zinc molybdenum oxide (ZnMoO₄) [C2/m], point defect N_O (site 3 of 5), 1 in 16 by BEEF-vdW (remark: doubtful: it includes the strain energy of another functional's geometry) => substitution energy E_sub 4.58 eV
TaMoRu₃Pt₃ [P6̄m2], point defect Co_Pt, 1 in 9 by hybrid DFT (HSE06) => substitution energy E_sub 1.32 eV
In₈PAs₇ [Cm], point defect S_As (site 4 of 7), 1 in 21 by hybrid DFT (HSE06) (remark: doubtful: it includes the strain energy of another functional's geometry) => substitution energy E_sub 0.31 eV
Ta₄Cr₂C₃ [P3m1], point defect Hf_Ta (site 4 of 4), 1 in 16 by WC (remark: doubtful: it includes the strain energy of another functional's geometry) => substitution energy E_sub 0.18 eV
Ge₃Bi₂Te₆ [Cm], point defect Sb_Te (site 4 of 6), 1 in 18 by DFT (r2SCAN) (remark: doubtful: it includes the strain energy of another functional's geometry) => substitution energy E_sub 0.47 eV
Ga₆N₂PAs₃ [P1], point defect S_N (site 2 of 2), 1 in 4 by DFT-LDA (remark: doubtful: it includes the strain energy of another functional's geometry) => substitution energy E_sub -0.67 eV
Ac₂NOCl [P3m1], point defect Br_Cl, 1 in 9 by PET-MAD-S 1.6 (machine-learned potential) => substitution energy E_sub 0.58 eV
chalcopyrite silver selenogallate, point defect Cu_Ag, 1 in 10 by DFT (r2SCAN) => substitution energy E_sub 0.01 eV
Pt2B [P63/mmc], Ta substituting for Pt, 1 in 16 by DFT (r2SCAN) => substitution energy E_sub -0.44 eV
RuRhPt2Al4 [P4mm], Au substituting for Ru, 1 in 4 by optB88-vdW (remark: doubtful: it includes the strain energy of another functional's geometry) => substitution energy E_sub 1.32 eV
Mg₃Au₂In [Pmc2₁], point defect Zn_In, 1 in 4 by DFT (r2SCAN) (remark: doubtful) => substitution energy E_sub 0.25 eV
La2MnIr4As3 [C222], Pb substituting for As (4-fold site), 1 in 9 by PET-OMat-S (machine-learned potential) (remark: not the ground state) => substitution energy E_sub 1.75 eV
L12 TiIr₃, point defect Mn_Ir, 1 in 24 by DFT (PBEsol) => substitution energy E_sub 0.65 eV
Sc₃Cu₄Si₄ [C2/m], point defect Pb_Si (3-fold site), 1 in 12 by SevenNet-0 (machine-learned potential) => substitution energy E_sub 1.68 eV
Ruddlesden–Popper Sr₃Ti₂O₇, point defect Ni_Ti, 1 in 4 by DFT-LDA (remark: doubtful: it includes the strain energy of another functional's geometry) => substitution energy E_sub 7.94 eV
CdHg₂Te₃ [Pm], point defect Ga_Hg (site 3 of 4), 1 in 8 by hybrid DFT (HSE06) => substitution energy E_sub 0.43 eV
Y₃NiAlS₇ [P6₃], point defect As_S (site 3 of 3), 1 in 14 by SCAN+rVV10 (remark: doubtful: it includes the strain energy of another functional's geometry) => substitution energy E_sub 2.38 eV
Sr3Ca5 [Cmmm], Hf substituting for Ca (site 2 of 3), 1 in 20 by optB88-vdW (remark: doubtful: it includes the strain energy of another functional's geometry) => substitution energy E_sub 1.88 eV
KNaTa₂O₆ [Fm3̄m], point defect Ca_Na, 1 in 4 by MACE-MPA-0+D3(BJ) (machine-learned potential) => substitution energy E_sub -2.34 eV
Ta₄AuC₂As [P6̄m2], point defect Si_As, 1 in 4 by DFT (PBEsol) => substitution energy E_sub 0.26 eV
Pd5CdP [P4/mmm], Se substituting for P, 1 in 4 by DFT-LDA (remark: doubtful: it includes the strain energy of another functional's geometry) => substitution energy E_sub 1.35 eV
HfSnS₂Se₂ [P3m1], point defect Cl_Se (site 2 of 4), 1 in 16 by SG4 (remark: doubtful: it includes the strain energy of another functional's geometry) => substitution energy E_sub -0.58 eV
Sr₂ScRuO₆ [R3̄], point defect N_O, 1 in 18 by hybrid DFT (HSE06) (remark: not the ground state; doubtful: the cell isn't fully relaxed) => substitution energy E_sub 4.28 eV
HfSn₂S₂Se₄ [P3m1], point defect P_S (next to 3 Hf), 1 in 8 by r2SCAN+D3(BJ) => substitution energy E_sub 2.79 eV
alpha-divanadium pentoxide [Pmmn], point defect Br_O (1-fold site), 1 in 20 by hybrid DFT (HSE06) (remark: doubtful: it includes the strain energy of another functional's geometry) => substitution energy E_sub 1.82 eV
Pb₇SnSe₃Te₅ [P1], point defect Na_Pb (site 2 of 7), 1 in 14 by hybrid DFT (HSE06) (remark: doubtful: it includes the strain energy of another functional's geometry) => substitution energy E_sub -0.65 eV
Sr₄Pt₃P [Pmm2], point defect Na_Sr (next to 4 P and 3 Pt), 1 in 16 by GAM (remark: doubtful: it includes the strain energy of another functional's geometry) => substitution energy E_sub 0.49 eV
Sn₂Si₃ [Cm], point defect In_Sn (site 1 of 4), 1 in 12 by DFT (PBEsol) => substitution energy E_sub 0.27 eV
MgZr₅In₆ [P1̄], point defect Hf_Zr (next to 8 In, 1 Mg and 3 Zr), 1 in 10 by SevenNet-0 (machine-learned potential) => substitution energy E_sub 0.31 eV
Sn₃Ge₃Si₂ [Pm], point defect Sb_Sn (next to 3 Ge and 1 Sn), 1 in 12 by DFT (PBEsol) => substitution energy E_sub 0.45 eV
AgAlSiS₄ [I4̄], point defect Ga_Al, 1 in 5 by DFT (PBEsol) => substitution energy E_sub 0.90 eV
Ca₂Mg₅As₃N₂ [I4/mmm], point defect Sn_As (12-fold site), 1 in 12 by hybrid DFT (HSE06) => substitution energy E_sub 1.12 eV